Calculated properties

HSE06 hybrid DFT run on La,Ge-codoped polar orthorhombic (Pca2_1) ZrO2 with La on 6.25% and Ge on 3.12% of the cation sites and compensating vacancies on 1.56% of the O sites, stress-free, one quasi-random Zr29La2GeO63 cell (remark: not checked against measurements; the polar phase is strongly distorted) finished: calculated band gap (counting any defect levels) = 5.38 eV
HSE06 on r2SCAN+rVV10 geometries run on Y/Ta co-doped tetragonal Hf0.5Zr0.5O2 (P42/nmc) with 3.12% Y and 3.12% Ta on the cation sites, stress-free, one quasi-random Hf15Zr15YTaO64 cell (remark: not checked against measurements) finished: calculated band gap (counting any defect levels) = 5.59 eV
DFT-LDA run on Y-doped monoclinic ZrO2 (P21/c) with Y on 6.25% of cation sites and charge-compensating vacancies on 1.56% of O sites, clamped to the polar phase's (001) plane at -3% biaxial strain, in its own lowest orientation, one quasi-random Zr30Y2O63 cell (remark: not checked against measurements) finished: calculated band gap (counting any defect levels) = 3.54 eV
HSE06 hybrid DFT run on m-ZrO2 (P21/c) with Ge on 6.25% of cation sites, dopants filling adjacent cation planes in turn normal to the polar-phase b axis, stress-free, Zr30Ge2O64 cell (remark: not checked against measurements) finished: calculated band gap (counting any defect levels) = 5.34 eV